Q: What does DFT-r2SCAN give for Mn diffusion along the coincidence interface of Cu(111) with bcc Ta(110) (matched at 14:10 surface cells, rotated by 10.2°, Ta strained by 3.1% and -2.7%) (remark: this method missed its lab check; an idealized interface; may depend on the cell's width)?
A: The migration barrier of the Mn_Cu–V_Cu complex in the [-101] direction is 1.18 eV and the migration barrier of the Mn_Cu–V_Cu complex in the [1-21] direction is 1.18 eV.